Calculated properties

Q: What does PET-OMat-S (machine-learned potential) give for monoclinic AlMg2NaSeS3 (Cm) (biaxially strained by +2% in the (010) plane)?
A: The volume is 25 A^3/atom.

Task: estimate the PBEsol+DMFT result for monoclinic W5V2 (C2/m).
Answer: largest persistent d-electron local moment in the paramagnet 0.074 Bohr magnetons, largest instantaneous d-shell magnetic moment 1.781 Bohr magnetons and m*/m_band 1.082